PbCd2Sn2Te5 (Cm) / r2SCAN (remark: doubtful: the cell and its end members may not have kept one structure) / energy relative to the composition-weighted average of PbSn4Te5 and PbCd4Te5 in their I4/m forms: 3.520 meV/atom